[transition-state theory on r²SCAN+rVV10] pristine Ru(0001), reaction RuO4 → RuO3* + O* at a full inhibitor layer of trimethylamine (bound by NMe3 → C3H8N* + ½ H2; 3.2 per nm²), 1.57 nm² cell, gas at 10 Pa (remark: not checked against measurements; from a constrained structure, not a true saddle; with estimated vibrations): log10 of the reverse rate constant in s⁻¹ (250 °C) = 9.2, log10 of the reaction probability per collision (250 °C) = 0.0
[transition-state theory on rev-vdW-DF2//r²SCAN+rVV10] amorphous Al2O3 surface with an OH density of 7.2 nm⁻², reaction O-H* + GeH4 → O-GeH3* + H2, 1.11 nm² cell, gas at 10 Pa (remark: this method missed its lab check on sticking probabilities; a higher saddle may lie on the way; a lower path may exist; one patch of a glass that a learned potential made; other bonds change too; the slab has a lower form): log10 of the reverse rate constant in s⁻¹ (250 °C) = -5.2, log10 of the reaction probability per collision (250 °C) = -16.4
[transition-state theory on rev-vdW-DF2//r²SCAN+rVV10] amorphous HfO2 surface with an OH density of 6.7 nm⁻², reaction O-H* + Hf(NMe2)4 → O-Hf(NMe2)3* + HNMe2 (Hf(NMe2)4 = tetrakis(dimethylamido)hafnium) at a full inhibitor layer of hexamethyldisilazane (bound by SiMe3(NHSiMe3) + H* → SiC3H9* + SiC3H11N; 2.5 per nm²), 1.19 nm² cell, gas at 10 Pa (remark: not checked against measurements; a surface atom is drawn up, over an unknown barrier; one patch of a glass that a learned potential made; the top may be a constrained point on the way into the layer; with estimated vibrations): log10 of the reverse rate constant in s⁻¹ (250 °C) = 4.7
[transition-state theory on rev-vdW-DF2//r²SCAN+rVV10] pristine W(110), reaction Ta(NMe2)5 → Ta(NMe2)4* + NMe2* (Ta(NMe2)5 = pentakis(dimethylamido)tantalum), 1.13 nm² cell, gas at 10 Pa (remark: this method missed its lab check on sticking probabilities): log10 of the reverse rate constant in s⁻¹ (250 °C) = -3.9, log10 of the reaction probability per collision (250 °C) = 0.0
[transition-state theory on rev-vdW-DF2//r²SCAN+rVV10] TiN (100), bare, reaction Mo(NMe2)4 → C8H23MoN4* + H* (by C-H scission, on the surface's metal atoms; Mo(NMe2)4 = tetrakis(dimethylamido)molybdenum) at a full inhibitor layer of bis(dimethylamino)dimethylsilane (bound by SiMe2(NMe2)2 → SiC4H12N* + C2H6N*; 1.1 per nm²), 1.78 nm² cell, gas at 10 Pa (remark: not checked against measurements; its electronic state is in doubt; other bonds change too; with estimated vibrations): log10 of the reverse rate constant in s⁻¹ (250 °C) = 3.9
[transition-state theory on r²SCAN+rVV10] bare Mo(110), reaction Si(nPr)(OMe)3 → Si(nPr)(OMe)2* + OMe* (Si(nPr)(OMe)3 = trimethoxy(propyl)silane), 1.12 nm² cell, gas at 10 Pa (remark: this method missed its lab check on sticking probabilities; a lower path may exist): log10 of the reverse rate constant in s⁻¹ (250 °C) = 4.8, log10 of the reaction probability per collision (250 °C) = 0.0
[transition-state theory on rev-vdW-DF2//r²SCAN+rVV10] amorphous Si3N4 with 4.3 NH2 and 4.3 NH per nm², reaction [C5H8O2]H* + RuO4 → [C5H8O2]ORuO2(OH)* at a full inhibitor layer of pivalic acid (bound by tBuCOOH + NH2* → C5H9O2* + NH3; 3.4 per nm²), 1.16 nm² cell, gas at 10 Pa (remark: not checked against measurements; an unconfirmed saddle; its edge-sharing tetrahedra may be unusually reactive; one patch of a glass that a learned potential made; the slab has a lower form; with estimated vibrations): log10 of the reverse rate constant in s⁻¹ (250 °C) = -2.8, log10 of the reaction probability per collision (250 °C) = -12.5
[transition-state theory on ωB97M-V//r²SCAN+rVV10] methylated amorphous SiO2 (a model of SiOCH), with 2.8 Si-CH3 and 1.4 OH per nm², reaction O-H* + Ru(PhEt)(Et-chd) → O-Ru(PhEt)(Et-chd·H)* (Ru(PhEt)(Et-chd) = (1-ethyl-1,4-cyclohexadiene)(ethylbenzene)ruthenium) at a full inhibitor layer of (dimethylamino)trimethylsilane (bound by SiMe3(NMe2) + H* → SiC3H9* + C2H7N; 0.7 per nm²), 1.45 nm² cell, gas at 10 Pa (remark: not checked against measurements; a spectator ligand has slipped on or left its metal; one patch of a glass that a learned potential made; the slab may have a lower form; with estimated vibrations): log10 of the reverse rate constant in s⁻¹ (250 °C) = -2.7
[transition-state theory on optB88-vdW//r²SCAN+rVV10] bare (001) face of TiSi2 in the C54 structure (Strukturbericht notation), reaction Ru(tmm)(CO)3 → Ru(tmm)(CO)2* + CO* (Ru(tmm)(CO)3 = tricarbonyl(trimethylenemethane)ruthenium) at a full inhibitor layer of acetylacetone (enol) (bound by Hacac → C5H7O2* + H*; 2.6 per nm²), less one molecule per cell,, 1.57 nm² cell, gas at 10 Pa (remark: not checked against measurements; from a constrained structure, not a true saddle; other bonds change too; the inhibitors move aside, over an unknown barrier; the slab has a lower form; with estimated vibrations): log10 of the reverse rate constant in s⁻¹ (250 °C) = 6.1
[transition-state theory on rev-vdW-DF2//r²SCAN+rVV10] pristine Cu(111), reaction HfI4 → HfI3* + I* at a full inhibitor layer of butanethiol (bound by BuSH → C4H9S* + ½ H2; 6.1 per nm²), 1.48 nm² cell, gas at 10 Pa (remark: not checked against measurements; a higher saddle may lie on the way; a product has no bond to the surface, and might desorb; an inhibitor lifts off the surface, over an unknown barrier; an unconfirmed saddle; includes a rearrangement of the surface; the inhibitors move aside, over an unknown barrier; with estimated vibrations): log10 of the reverse rate constant in s⁻¹ (250 °C) = -6.8
[transition-state theory on r²SCAN+rVV10] Cu2O(100) with 5.6 bridging OH per nm² (a model of copper's native oxide), reaction [C2H5O]* + HfCl4 → Cl* + [C2H5O]HfCl3 at a full inhibitor layer of ethanol (bound by EtOH + OH* → C2H5O* + H2O; 5.6 per nm²), less one molecule per cell,, 1.43 nm² cell, gas at 10 Pa (remark: not checked against measurements; from a constrained structure, not a true saddle; in the adsorbed product the ligand only bridges to the surface; other bonds change too; with estimated vibrations): log10 of the reverse rate constant in s⁻¹ (250 °C) = 8.5
[transition-state theory on r²SCAN+rVV10] amorphous TiO2 surface with an OH density of 4.1 nm⁻², reaction O-H* + TiCl4 → O-TiCl3* + HCl, 1.46 nm² cell, gas at 10 Pa (remark: this method missed its lab check on sticking probabilities; a higher saddle may lie on the way; one patch of a glass that a learned potential made): log10 of the reverse rate constant in s⁻¹ (250 °C) = 11.0, log10 of the reaction probability per collision (250 °C) = 0.0
[transition-state theory on ωB97M-V//r²SCAN+rVV10] AlN(0001) with a mixed 3:1 NH2:NH3 termination, one group on every top Al atom, reaction N-H* + MoOF4 → N-MoOF3* + HF, 1.00 nm² cell, gas at 10 Pa (remark: r2SCAN+rVV10 missed its lab check on sticking probabilities; an unconfirmed saddle; other bonds change too; the polar slab has an unscreened field; the saddle may be that of another motion; with estimated vibrations): log10 of the reverse rate constant in s⁻¹ (250 °C) = 0.1, log10 of the reaction probability per collision (250 °C) = -4.0